{"formula": "Sc3In(AsO4)4", "sg": "P-4m2", "case": "(110) face", "xc": "r²SCAN", "surface formation energy [J/m^2]": 0.9}
{"formula": "MgAl2Se4", "sg": "I-4", "case": "(100) face", "xc": "r2SCAN+rVV10", "surface formation energy [J/m^2]": 0.7}